DFT results

Q: What does DFT-PBEsol give for BaCu4O4 (P4/nbm)?
A: The D(E) averaged from about 0.4 eV below to about 0.4 eV above E_F is 0.819 states/eV per atom, the spin polarisation near the Fermi level is -23.61 % and the max. atomic spin moment m_s is 0.310 μ_B.